DFT results

1. I atom adsorbed on Ru(0001) at an O precoverage of 9.8 nm⁻², periodic surface cell of 1.02 square nanometres: rev-vdW-DF2 shortest interfacial I–Ru bond, adsorbate I to surface Ru 2.74 Å